r²SCAN gives an In atom (bonded to 6 O; to 5 O without the defect; 2.45 Å from the defect) at interstitial H (charge -1; as a hydroxyl; nearest metals Zn at 2.3 Å, In at 2.4 Å, In at 2.5 Å, In at 3.0 Å and In at 3.2 Å) in amorphous In-Ga-Zn-O (In:Ga:Zn = 3:1:1) (remark: such values missed their lab check, which had only other elements; a learned potential made the glass; it may ionize in a larger cell; metals trap two of the electrons, and in HSE06 such forms are almost never as stable as charge +1) a ¹¹⁵In quadrupolar coupling constant C_Q of -235 MHz and an EFG tensor asymmetry of 0.76.